Relaxed structures from a DFT study of C on Si's site near the interface of SiO2 on 4H-SiC(1-100)

They can include metastable forms and reference structures, such as a clean host or a free molecule. Learned potentials proposed many of the starting structures, and made any amorphous part.

A periodic cell (C81H4O69Si111, charge +2), relaxed in HSE06:
265
Lattice="12.3112 0 0 0 10.0772 0 -0.1149 0.7693 25.09" pbc="T T T"
Si 7.596 5.06 0.207
Si 4.449 5.309 0.193
C 7.756 7.005 0.245
C 1.517 7.213 0.244
C 4.623 7.196 0.173
H 3.054 10.066 0.152
Si 1.46 5.325 0.323
Si 10.757 5.133 0.35
C 10.759 7.02 0.368
O 6.865 2.374 0.955
Si 3.017 2.864 1.113
C 5.949 4.5 1.116
C 9.153 4.514 1.145
Si 6.18 7.697 1.102
Si 3.072 7.803 1.145
Si 0.045 2.661 1.166
Si 9.323 2.688 1.249
C -0.006 4.543 1.189
C 3 4.724 1.206
Si 9.243 7.704 1.218
Si 12.3 7.766 1.184
C 6.256 9.638 1.171
C 9.259 9.607 1.163
C 12.295 9.646 1.192
C 3.114 9.693 1.183
C 5.784 3.056 1.333
C 4.687 2.281 1.906
Si 4.674 0.276 1.985
C 1.592 2.106 2.041
Si 7.778 0.11 2.123
Si 1.549 0.213 2.051
Si 10.792 0.17 2.105
C 7.786 1.993 2.081
C 10.833 2.065 2.089
Si 9.194 5.206 2.931
C -0.009 7.112 2.941
C 6.158 7.119 2.881
C 3.069 7.174 2.921
Si 6.09 5.241 2.963
Si 12.289 5.213 2.961
Si 3.032 5.29 2.973
C 9.226 7.098 2.967
Si 1.532 2.731 3.828
Si 7.664 2.718 3.84
Si 10.777 2.707 3.847
C 4.573 4.636 3.834
C 7.643 4.598 3.797
C 10.738 4.591 3.82
Si 7.695 7.721 3.846
Si 1.522 7.767 3.836
Si 4.608 7.788 3.795
C 1.532 9.655 3.817
C 4.636 9.694 3.762
Si 4.594 2.774 3.852
C 1.517 4.617 3.853
Si 10.771 7.731 3.853
C 7.703 9.602 3.862
C 10.767 9.621 3.854
Si -0.002 0.194 4.732
Si 3.075 0.204 4.695
Si 6.154 0.2 4.712
Si 9.238 0.177 4.747
C -0.001 2.091 4.713
C 3.073 2.1 4.678
C 6.128 2.097 4.677
C 9.215 2.077 4.69
Si 1.51 5.244 5.634
Si 7.669 5.23 5.608
Si 10.748 5.231 5.609
Si 4.588 5.26 5.62
C 1.524 7.137 5.606
C 7.68 7.116 5.6
C 10.762 7.12 5.612
C 4.608 7.156 5.569
Si -0.019 2.719 6.493
Si 3.06 2.724 6.481
Si 6.137 2.719 6.473
Si 9.222 2.711 6.491
C 3.058 4.614 6.5
C 6.125 4.605 6.464
C 9.214 4.597 6.476
C 12.277 4.606 6.499
Si 9.225 7.748 6.503
Si -0.018 7.752 6.514
Si 3.066 7.762 6.492
Si 6.147 7.76 6.485
C -0.012 9.64 6.493
C 3.068 9.65 6.464
C 6.149 9.647 6.469
C 9.232 9.637 6.502
C 1.515 2.091 7.347
C 4.602 2.09 7.318
C 7.677 2.089 7.341
C 10.762 2.095 7.383
Si 1.523 10.274 7.377
Si 4.605 10.272 7.357
Si 7.688 10.273 7.375
Si 10.769 10.274 7.402
Si 6.13 5.236 8.245
C 6.152 7.128 8.239
Si 3.058 5.236 8.297
Si 9.218 5.235 8.27
Si 12.268 5.236 8.292
C -0.028 7.128 8.286
C 3.07 7.13 8.265
C 9.221 7.127 8.265
Si 1.498 2.707 9.13
Si 4.603 2.716 9.084
Si 7.674 2.717 9.124
C 1.495 4.597 9.148
C 7.664 4.603 9.089
Si 4.63 7.742 9.146
C 1.514 9.639 9.146
C 4.607 9.626 9.111
C 7.692 9.642 9.134
Si 10.761 2.721 9.186
C 4.615 4.604 9.163
C 10.734 4.612 9.206
Si 1.521 7.753 9.159
Si 7.685 7.757 9.153
Si 10.74 7.756 9.189
C 10.768 9.645 9.17
C 3.063 2.054 9.902
C 6.119 2.078 9.946
C 9.205 2.087 10.009
Si 3.071 10.235 10.008
Si 6.139 10.273 9.99
Si 9.227 10.282 10.045
C -0.005 2.104 10.095
Si -0.012 10.277 10.086
Si 7.653 5.242 10.844
Si 1.486 5.242 10.923
C 1.524 7.133 10.927
C 4.672 7.121 10.92
C 7.687 7.141 10.925
Si 4.654 5.228 10.984
Si 10.722 5.263 11.022
C 10.716 7.157 10.986
Si 3.043 2.706 11.605
Si 6.074 2.682 11.707
C 3.039 4.593 11.734
C 6.146 9.685 11.748
Si 9.216 2.691 11.789
C 6.213 4.555 11.844
C 9.123 4.57 11.777
Si 3.117 7.702 11.771
Si -0.026 7.767 11.809
Si 6.182 7.813 11.823
C 3.083 9.574 11.783
C 9.229 9.703 11.827
Si -0.006 2.758 11.92
C -0.043 4.654 11.923
Si 9.179 7.828 11.868
C -0.011 9.631 11.876
C 1.62 2.055 12.64
C 4.521 2.098 12.579
C 7.61 2.126 12.624
Si 4.6 10.286 12.642
C 10.743 2.092 12.702
Si 1.578 10.227 12.685
Si 7.655 10.338 12.663
Si 10.768 10.298 12.789
O 8.696 4.948 13.127
O 3.289 6.926 13.216
O 12.232 7.103 13.302
Si 2.989 5.338 13.445
O 6.388 7.505 13.443
Si 7.157 4.45 13.513
O 8.972 7.57 13.491
Si 0.078 5.51 13.619
H 10.675 2.484 13.726
O 2.123 2.536 13.917
O 7.318 2.838 13.859
H 4.642 9.829 14.044
Si 3.762 2.781 14.117
O 1.563 5.255 14.181
O 1.738 9.716 14.21
O 7.612 9.726 14.172
O 4 4.405 14.314
Si 7.657 8.1 14.321
O 10.821 9.834 14.357
O 6.627 5.119 14.844
O 11.387 5.089 14.81
O 4.182 2.079 15.481
O 2.79 7.737 15.733
Si 1.761 8.998 15.656
O 7.65 7.817 15.91
O 0.234 8.528 15.944
Si 11.182 9.411 15.886
Si 11.337 4.674 16.374
Si 6.099 5.15 16.369
O 11.02 3.089 16.458
O 5.065 6.395 16.463
O 9.951 8.673 16.597
O 2.285 10.088 16.746
O 11.505 0.61 16.802
Si 3.976 7.513 16.826
Si 4.199 2.824 16.918
O 5.485 3.772 16.947
O 2.957 3.838 17.122
O 0.452 4.918 17.136
O 10.129 5.428 17.118
O 4.62 9.003 17.102
O 7.422 5.255 17.239
Si 8.5 8.34 17.222
Si 11.691 2.025 17.471
O 0.924 2.414 17.73
Si 3.591 10.137 17.713
Si 1.526 3.913 17.839
O 4.19 1.551 17.924
Si 8.783 5.521 18.005
O 7.761 9.621 17.954
O 3.227 7.093 18.21
O 8.659 7.132 18.328
O 11.023 2.122 18.936
O 8.834 4.367 19.171
O 3.185 9.588 19.189
O 1.778 4.328 19.383
Si 3.292 8.008 19.539
Si 7.977 10.187 19.482
O 9.541 9.775 19.651
O 7.846 1.766 19.79
O 4.754 7.734 20.177
Si 8.522 3.23 20.306
O 11.631 8.148 20.411
Si 11.25 2.153 20.533
O 2.033 7.628 20.458
O 6.968 9.283 20.456
Si 10.615 9.373 20.773
Si 1.168 4.332 20.867
O 0.164 3.077 21.038
Si 6.08 8.024 21.026
O 9.868 2.783 21.093
O 0.371 5.735 21.089
Si 0.577 7.342 21.077
O 11.478 10.715 21.08
O 6.898 6.634 21.244
O 7.745 4.137 21.465
O 2.407 4.149 21.953
O 9.601 8.972 21.979
Si 7.737 5.6 22.176
O 9.153 6.401 22.446
O 5.506 8.294 22.528
O 0.619 7.892 22.597
Si 9.308 7.884 23.093
O 2.95 8.957 23.116
Si 2.719 4.535 23.477
Si 1.413 8.794 23.637
Si 4.469 8.843 23.587
O 7.219 5.401 23.739
O 0.835 10.325 23.687
O 5.046 10.43 23.721
O 7.733 0.995 23.826
O 4.062 5.464 23.771
O 10.576 0.877 23.893
O 1.441 5.43 23.931
H 10.697 5.473 24.035
O 7.932 8.253 23.973
O 10.586 8.121 24.066
Si 6.355 10.754 24.526
Si 12.061 1.056 24.568
Si 9.188 1.22 24.625
O 2.905 3.302 24.575
O -0.027 2.67 24.78
O 9.166 2.825 24.84

A periodic cell (C81H4O69Si111, charge +1, net moment 1 μB), relaxed in HSE06:
265
Lattice="12.3112 0 0 0 10.0772 0 -0.1149 0.7693 25.09" pbc="T T T"
Si 7.589 5.052 0.186
Si 4.483 5.291 0.151
C 7.739 7.007 0.232
C 1.501 7.2 0.246
C 4.625 7.208 0.162
H 3.035 10.042 0.183
Si 1.46 5.313 0.315
Si 10.742 5.13 0.353
C 10.744 7.019 0.364
C 5.654 2.85 1.002
Si 2.998 2.828 1.09
C 5.996 4.347 1.06
C 9.143 4.521 1.143
Si 3.064 7.772 1.145
Si 6.179 7.756 1.075
Si 0.009 2.647 1.162
C 12.298 4.533 1.181
C 3.02 4.7 1.183
Si 9.215 7.71 1.209
Si 12.281 7.756 1.186
C 9.203 9.61 1.183
C 12.247 9.634 1.199
C 3.068 9.651 1.207
C 6.196 9.667 1.221
Si 9.254 2.692 1.254
C 4.674 2.202 1.908
Si 1.511 0.188 2.05
Si 4.623 0.224 2.023
C 1.569 2.086 2.03
Si 7.72 0.134 2.147
Si 10.738 0.165 2.107
C 10.798 2.063 2.091
C 7.887 1.97 2.232
C 6.156 7.073 2.846
Si 6.096 5.16 2.89
Si 9.184 5.195 2.929
C 3.061 7.143 2.922
C 12.292 7.096 2.943
Si 12.283 5.197 2.955
Si 3.04 5.261 2.958
C 9.218 7.087 2.962
Si 1.531 2.709 3.82
Si 4.608 2.74 3.795
C 1.516 4.596 3.841
C 4.577 4.607 3.817
C 7.644 4.578 3.808
C 10.732 4.577 3.82
Si 1.516 7.746 3.831
Si 4.613 7.747 3.78
Si 7.675 7.696 3.83
Si 10.757 7.72 3.848
C 1.511 9.634 3.822
C 4.61 9.658 3.796
Si 7.682 2.702 3.889
Si 10.764 2.691 3.851
C 7.681 9.579 3.882
C 10.746 9.609 3.86
Si -0.02 0.178 4.729
Si 3.058 0.182 4.699
Si 6.139 0.178 4.72
C -0.005 2.075 4.712
C 3.077 2.079 4.665
C 6.124 2.074 4.688
C 9.234 2.061 4.748
Si 9.22 0.161 4.756
Si 1.509 5.225 5.622
Si 4.592 5.233 5.597
Si 7.663 5.215 5.601
Si 10.742 5.217 5.603
C 1.518 7.118 5.606
C 4.606 7.13 5.566
C 7.674 7.1 5.6
C 10.754 7.106 5.613
Si -0.021 2.702 6.488
Si 3.06 2.704 6.462
Si 6.13 2.699 6.468
Si 9.226 2.698 6.515
C 3.058 4.594 6.49
C 6.122 4.586 6.465
C 9.211 4.585 6.484
C 12.275 4.59 6.495
Si -0.025 7.736 6.508
Si 3.064 7.742 6.483
Si 6.141 7.741 6.479
Si 9.216 7.732 6.5
C -0.022 9.625 6.496
C 3.055 9.631 6.471
C 6.139 9.628 6.482
C 9.224 9.619 6.515
C 1.514 2.076 7.344
C 4.595 2.072 7.32
C 7.671 2.073 7.351
C 10.768 2.08 7.401
Si 1.515 10.258 7.374
Si 4.596 10.255 7.356
Si 7.68 10.257 7.377
Si 10.762 10.258 7.404
Si 6.126 5.221 8.238
C 6.148 7.112 8.241
Si 3.057 5.22 8.283
Si 9.214 5.223 8.268
Si 12.266 5.221 8.284
C -0.032 7.114 8.285
C 3.067 7.114 8.262
C 9.217 7.113 8.269
Si 1.497 2.693 9.122
Si 4.598 2.701 9.078
Si 7.669 2.703 9.123
C 1.494 4.583 9.142
C 7.66 4.59 9.091
Si 4.626 7.728 9.142
C 1.508 9.626 9.148
C 4.601 9.611 9.115
C 7.687 9.628 9.141
Si 10.763 2.708 9.19
C 4.611 4.59 9.161
C 10.733 4.6 9.208
Si 1.519 7.739 9.152
Si 7.68 7.743 9.151
Si 10.736 7.743 9.187
C 10.765 9.632 9.175
C 3.059 2.042 9.903
C 6.114 2.066 9.948
C 9.203 2.076 10.012
Si 3.066 10.223 10.006
Si 6.134 10.26 9.988
Si 9.224 10.27 10.044
C -0.003 2.092 10.1
Si -0.015 10.266 10.084
Si 7.651 5.231 10.839
Si 1.485 5.231 10.913
C 1.522 7.122 10.924
C 4.669 7.11 10.922
C 7.684 7.13 10.929
Si 4.651 5.216 10.976
Si 10.72 5.253 11.017
C 10.714 7.146 10.988
Si 3.04 2.696 11.602
Si 6.071 2.672 11.703
C 3.037 4.584 11.731
C 6.143 9.676 11.749
Si 9.214 2.683 11.786
C 6.21 4.545 11.842
C 9.122 4.561 11.775
Si 3.114 7.692 11.768
Si -0.026 7.758 11.804
Si 6.179 7.803 11.823
C 3.08 9.565 11.783
C 9.227 9.694 11.828
Si -0.005 2.748 11.918
C -0.042 4.644 11.917
Si 9.177 7.818 11.868
C -0.012 9.622 11.877
C 1.621 2.047 12.644
C 4.519 2.089 12.578
C 7.608 2.12 12.622
Si 4.597 10.277 12.641
C 10.742 2.085 12.701
Si 1.576 10.219 12.683
Si 7.653 10.332 12.659
Si 10.767 10.29 12.783
O 8.695 4.941 13.126
O 3.282 6.92 13.218
O 12.238 7.096 13.301
Si 2.987 5.331 13.438
O 6.387 7.504 13.448
Si 7.155 4.443 13.506
O 8.97 7.566 13.495
Si 0.081 5.501 13.607
H 10.675 2.475 13.725
O 2.127 2.523 13.922
O 7.316 2.832 13.859
H 4.637 9.825 14.045
Si 3.766 2.777 14.113
O 1.562 5.243 14.178
O 1.74 9.71 14.21
O 7.611 9.727 14.171
O 4 4.402 14.308
Si 7.657 8.102 14.321
O 10.826 9.832 14.354
O 6.626 5.119 14.836
O 11.384 5.08 14.792
O 4.198 2.092 15.481
Si 1.767 9.011 15.663
O 2.792 7.749 15.758
O 7.654 7.834 15.913
Si 11.187 9.427 15.885
O 0.24 8.546 15.959
Si 11.332 4.694 16.361
Si 6.106 5.172 16.361
O 5.081 6.425 16.449
O 10.998 3.115 16.471
O 9.957 8.69 16.596
O 2.294 10.115 16.737
O 11.501 0.637 16.786
Si 3.997 7.54 16.835
Si 4.201 2.85 16.912
O 5.483 3.803 16.952
O 2.951 3.855 17.102
O 0.452 4.938 17.117
O 10.135 5.483 17.085
O 4.633 9.038 17.091
O 7.434 5.278 17.223
Si 8.504 8.371 17.221
Si 11.68 2.046 17.472
O 0.916 2.437 17.716
Si 3.599 10.165 17.706
Si 1.522 3.933 17.825
O 4.193 1.581 17.923
O 7.78 9.662 17.94
Si 8.796 5.556 17.985
O 3.29 7.119 18.236
O 8.66 7.161 18.324
O 11.019 2.133 18.937
O 8.873 4.395 19.133
O 3.19 9.621 19.178
O 1.776 4.351 19.365
Si 7.991 10.238 19.471
Si 3.313 8.049 19.559
O 9.55 9.814 19.652
O 7.86 1.819 19.752
O 4.752 7.81 20.244
Si 8.525 3.281 20.283
O 2.031 7.661 20.433
O 11.643 8.193 20.416
O 6.973 9.357 20.435
Si 11.238 2.187 20.537
Si 10.616 9.408 20.786
Si 1.165 4.362 20.852
O 0.155 3.114 21.018
O 11.469 0.678 21.095
O 9.86 2.831 21.084
O 0.372 5.768 21.061
Si 0.586 7.375 21.074
Si 6.077 8.146 21.089
O 6.873 6.744 21.314
O 7.727 4.218 21.392
O 2.401 4.163 21.929
O 9.608 8.993 21.981
Si 7.752 5.662 22.152
O 9.194 6.424 22.37
O 0.661 7.898 22.593
O 5.525 8.556 22.554
Si 9.336 7.884 23.086
O 2.949 9.052 23.164
Si 2.709 4.532 23.462
O 4.059 5.448 23.734
O 7.274 5.421 23.706
Si 1.412 8.819 23.654
Si 4.483 9.043 23.651
O 0.746 10.314 23.689
O 10.469 0.875 23.918
O 7.571 1.068 23.948
O 1.433 5.426 23.917
O 4.917 10.64 23.876
H 10.673 5.473 24.036
O 7.97 8.205 23.962
O 10.623 8.104 24.053
O 2.869 3.289 24.549
Si 11.968 1.039 24.573
Si 9.06 1.228 24.641
Si 6.14 1.211 24.702
O -0.085 2.652 24.777
O 9.116 2.844 24.844
O 5.948 2.931 25.051

A periodic cell (C81H4O69Si111), relaxed in HSE06:
265
Lattice="12.3112 0 0 0 10.0772 0 -0.1149 0.7693 25.09" pbc="T T T"
Si 7.607 5.082 0.221
Si 4.563 5.206 0.192
C 7.748 7.024 0.238
C 4.636 7.164 0.172
H 3.057 10.032 0.198
Si 1.497 5.288 0.329
C 1.506 7.184 0.262
Si 10.752 5.14 0.372
C 10.741 7.037 0.381
Si 3.101 2.78 1.114
C 6.09 4.344 1.108
Si 3.083 7.752 1.148
Si 6.175 7.751 1.077
Si -0.006 2.644 1.167
Si 9.132 2.703 1.239
C 0 4.531 1.186
C 9.16 4.536 1.152
C 3.053 4.667 1.194
Si 9.204 7.746 1.217
Si 12.286 7.757 1.196
C 3.071 9.635 1.221
C 6.173 9.631 1.209
C 12.237 9.637 1.212
C 9.173 9.661 1.205
C 6.096 2.663 1.253
Si 4.63 0.218 2.043
C 1.573 2.082 2.026
C 7.473 2.142 2.028
C 4.732 2.156 1.962
Si 1.514 0.188 2.051
Si 7.639 0.21 2.114
Si 10.718 0.182 2.109
C 10.721 2.076 2.079
Si 6.119 5.166 2.884
Si 9.184 5.207 2.931
C 3.064 7.129 2.931
C 6.157 7.08 2.857
Si 3.059 5.242 2.957
Si 12.291 5.196 2.956
C 9.214 7.103 2.965
C 12.292 7.096 2.953
Si 1.529 2.701 3.809
Si 4.607 2.713 3.794
Si 7.628 2.71 3.824
Si 10.742 2.699 3.834
C 1.521 4.591 3.844
C 4.593 4.595 3.824
C 7.653 4.59 3.823
C 10.734 4.586 3.822
Si 1.521 7.741 3.829
Si 4.615 7.74 3.787
Si 7.667 7.725 3.817
Si 10.754 7.727 3.845
C 1.508 9.629 3.827
C 4.606 9.638 3.816
C 7.668 9.623 3.86
C 10.739 9.615 3.862
Si 3.056 0.177 4.699
Si 6.129 0.184 4.724
Si 9.206 0.175 4.737
Si 12.286 0.179 4.722
C -0.021 2.077 4.7
C 3.065 2.073 4.678
C 6.118 2.077 4.712
C 9.191 2.073 4.696
Si 1.512 5.222 5.617
Si 4.594 5.226 5.591
Si 7.663 5.225 5.595
Si 10.741 5.221 5.598
C 1.517 7.116 5.611
C 4.604 7.122 5.577
C 7.671 7.117 5.595
C 10.751 7.111 5.615
Si -0.03 2.703 6.474
Si 3.053 2.701 6.458
Si 6.128 2.703 6.468
Si 9.206 2.702 6.479
C 3.057 4.592 6.494
C 6.124 4.59 6.471
C 9.208 4.591 6.482
C 12.273 4.592 6.495
Si -0.026 7.738 6.503
Si 3.063 7.739 6.482
Si 6.137 7.743 6.477
Si 9.211 7.741 6.492
C -0.027 9.627 6.496
C 3.05 9.628 6.479
C 6.135 9.629 6.489
C 9.216 9.629 6.505
C 1.503 2.076 7.344
C 4.59 2.075 7.325
C 7.668 2.077 7.352
C 10.751 2.085 7.381
Si 1.51 10.259 7.37
Si 4.591 10.257 7.355
Si 7.675 10.261 7.372
Si 10.755 10.263 7.391
Si 6.125 5.223 8.235
C 6.147 7.114 8.245
Si 3.056 5.219 8.279
Si 9.212 5.225 8.259
Si 12.264 5.223 8.277
C -0.035 7.115 8.286
C 3.064 7.114 8.268
C 9.213 7.118 8.266
Si 1.49 2.694 9.115
Si 4.594 2.703 9.075
Si 7.667 2.706 9.116
C 1.491 4.585 9.143
C 7.659 4.593 9.092
Si 1.516 7.74 9.149
Si 4.624 7.729 9.14
Si 7.678 7.746 9.148
C 1.504 9.627 9.149
C 4.598 9.613 9.118
C 7.684 9.631 9.141
Si 10.754 2.711 9.173
C 4.61 4.592 9.164
C 10.73 4.602 9.205
Si 10.733 7.746 9.18
C 10.76 9.635 9.17
C 3.053 2.043 9.902
C 6.112 2.068 9.948
C 9.2 2.078 10.011
Si 3.062 10.224 10.002
Si 6.131 10.262 9.985
Si 9.221 10.273 10.039
C -0.012 2.094 10.094
Si -0.02 10.267 10.078
Si 7.65 5.233 10.836
Si 1.482 5.232 10.909
C 1.519 7.123 10.926
C 4.668 7.112 10.925
C 7.682 7.132 10.93
Si 4.649 5.218 10.973
Si 10.717 5.255 11.011
C 10.711 7.149 10.986
Si 3.036 2.697 11.598
Si 6.069 2.675 11.699
C 3.033 4.585 11.731
Si 9.212 2.685 11.78
C 6.209 4.547 11.843
C 9.12 4.563 11.774
Si 3.111 7.694 11.765
Si -0.03 7.758 11.802
Si 6.178 7.805 11.823
C 3.077 9.566 11.783
C 6.14 9.678 11.75
C 9.225 9.696 11.828
Si -0.011 2.749 11.91
C -0.046 4.645 11.918
Si 9.175 7.82 11.865
C -0.016 9.623 11.876
C 1.616 2.049 12.64
C 4.516 2.092 12.576
C 7.606 2.122 12.621
Si 4.594 10.28 12.637
C 10.738 2.086 12.699
Si 1.573 10.22 12.68
Si 7.651 10.334 12.656
Si 10.765 10.292 12.782
O 8.695 4.942 13.127
O 3.279 6.923 13.218
O 12.231 7.096 13.3
Si 2.984 5.334 13.434
Si 7.155 4.445 13.503
O 6.387 7.509 13.451
O 8.971 7.57 13.496
Si 0.078 5.502 13.606
H 10.672 2.478 13.723
O 2.121 2.526 13.92
O 7.317 2.834 13.859
H 4.633 9.83 14.043
Si 3.76 2.78 14.108
O 1.56 5.247 14.177
O 1.738 9.716 14.21
O 7.612 9.732 14.171
O 3.996 4.404 14.308
Si 7.658 8.107 14.322
O 10.826 9.837 14.357
O 6.63 5.119 14.837
O 11.391 5.082 14.803
O 4.19 2.094 15.478
Si 1.77 9.01 15.66
O 2.796 7.749 15.753
O 7.659 7.84 15.916
Si 11.191 9.427 15.885
O 0.243 8.544 15.956
Si 11.341 4.689 16.371
Si 6.11 5.17 16.362
O 5.083 6.421 16.449
O 11.014 3.109 16.473
O 9.963 8.688 16.598
O 2.297 10.11 16.739
O 11.512 0.634 16.79
Si 3.998 7.537 16.833
Si 4.201 2.848 16.91
O 5.487 3.798 16.946
O 2.957 3.858 17.109
O 0.457 4.934 17.134
O 10.137 5.468 17.094
O 4.636 9.035 17.084
O 7.436 5.276 17.226
Si 8.51 8.368 17.228
Si 11.694 2.042 17.479
O 0.931 2.432 17.718
Si 3.604 10.16 17.707
Si 1.532 3.931 17.843
O 4.197 1.578 17.918
Si 8.797 5.546 17.996
O 7.792 9.657 17.955
O 3.285 7.119 18.23
O 8.667 7.153 18.324
O 11.036 2.133 18.942
O 8.869 4.383 19.14
O 3.201 9.615 19.179
O 1.796 4.34 19.38
Si 8.008 10.224 19.494
Si 3.331 8.041 19.563
O 9.571 9.802 19.656
O 7.877 1.808 19.773
O 4.786 7.799 20.208
Si 8.536 3.275 20.306
O 2.056 7.653 20.445
O 11.673 8.186 20.411
Si 11.259 2.182 20.545
O 6.992 9.339 20.45
Si 10.64 9.396 20.792
Si 1.196 4.353 20.879
O 0.177 3.107 21.022
O 11.492 0.671 21.089
O 9.883 2.829 21.089
O 0.399 5.76 21.067
Si 0.61 7.368 21.09
Si 6.091 8.12 21.097
O 6.893 6.72 21.303
O 7.75 4.211 21.416
O 2.426 4.149 21.948
O 9.636 8.983 21.983
Si 7.769 5.66 22.179
O 9.214 6.428 22.364
O 5.508 8.492 22.549
O 0.669 7.897 22.601
Si 9.351 7.882 23.098
O 2.955 9.031 23.179
Si 2.749 4.503 23.495
O 7.301 5.445 23.729
Si 1.423 8.807 23.677
Si 4.496 9.008 23.669
O 0.744 10.299 23.706
O 4.104 5.402 23.757
O 10.467 0.871 23.928
O 7.59 0.986 23.928
O 1.47 5.415 23.924
O 4.945 10.592 23.855
O 7.983 8.204 23.959
H 10.682 5.497 24.05
O 10.635 8.106 24.065
Si 11.964 1.033 24.586
Si 9.046 1.229 24.635
O 2.881 3.255 24.563
Si 6.15 1.216 24.692
O -0.098 2.648 24.782
O 9.085 2.848 24.83
O 5.986 2.837 25.037
